Compound  Case  Functional  Remark  Net Ir growth per cycle (100 °C) [atoms/nm²]  Net Ir growth per cycle (200 °C) [atoms/nm²]
Ir(CH2CHCH2)3/HCOOH thermal ALD process for Ir on Ir(111)  doses: 10 Pa for 2 s then 100 Pa for 10 s, with 5 s purges  a mean-field microkinetic model on r2SCAN+rVV10//rev-vdW-DF2 (worse than guessing on published processes)  this model missed its lab check; the precursor already loosens a ligand as it lands; the model has no sink for the precursor's carbon, so any that stays limits growth; no growth of Ir, with solid C favoured; that may be false, as this functional puts deposition too far uphill  0.047  0.011